First-principles data

Formula; Space group; Case; Functional; Remark; Result
ordered Ta1.5Nb0.5O5; P1; neutral oxygen vacancy (V_{O}) (site 1 of 10), 28 atoms per supercell; DFT-r2SCAN; -; "theoretical widest gap near the Fermi level 2.120 eV; theoretical gap between filled and empty levels 1.099 eV"
GaNbO4; I41md; (110) surface, 7.0 Å film; HSEsol; -; electron affinity 4.46 eV
HFeO2; P1; Zn substituting for Fe (site 2 of 2), 1 in 16; revPBE0; -; largest spin moment on one atom 4.202 μB
Cs2NaMnH6(11-20) surface; P-3m1; 9.3 Å slab; LDA+SOC; doubtful: it includes the strain energy of another functional's geometry; surface energy 0.27 J/m²
Ag3ZnIn3(0001) surface; P63/mmc; 8.9 Å slab; r2SCAN+D3(BJ)-ATM; -; work function 4.20 eV
BaNiPtP3; P21/c; -; DFT-PBEsol; -; formation energy -0.81 eV per atom
Sr2ZrTaO6; Fm-3m; -; r2SCAN+D3(BJ)-ATM; -; formation energy -3.37 eV per atom
Co4N; Pm-3m; P substituting for N, 1 in 8; DFT (LDA); -; "density of states within about 0.4 eV of the Fermi level 1.294 states/eV per atom; spin polarisation near the Fermi level -63.21 %; net spin moment of the cell 45.7 μB; largest spin moment on one atom 1.903 μB"
GdCuGa3(100) surface; I4mm; 4.1 Å slab; DFT-r2SCAN; -; "spin polarisation near the Fermi level -23.77 %; largest spin moment on one atom 6.860 μB"
Zr2TiMo3N6; P312; phosphorus at the nitrogen position (P_{N}), 1 out of 18; DFT (LDA); doubtful: the cells may differ in a second way, such as a distortion that only some of them made, so their differences needn't come from the stated change; density of states within about 0.4 eV of the Fermi level 0.333 states/eV per atom
BaSr2RhO5(100) surface; Immm; 3.8 Å slab; SevenNet-0 (machine-learned potential); -; surface energy 0.58 J/m²
HfAu4Ga(100) surface; Cmmm; 9.8 Å slab; r2SCAN+SOC; -; work function 4.93 eV
Mg3Te2Se; Immm; -; HSE12; doubtful; mean electron effective mass 0.24 electron masses
HfVGa; Imma; tungsten at the vanadium position (W_{V}), 1 out of 12; DFT-PBEsol; doubtful: it relaxed to a cell whose proportions differ from the given one's by over 8%; density of states within about 0.4 eV of the Fermi level 0.883 states/eV per atom
K3F2Br; Immm; -; DFT-PBEsol; -; theoretical band gap 4.63 eV
Sr2Pd(001) surface; Pnma; 4.8 Å slab; PET-MAD-S 1.6 (machine-learned potential); -; surface energy 0.30 J/m²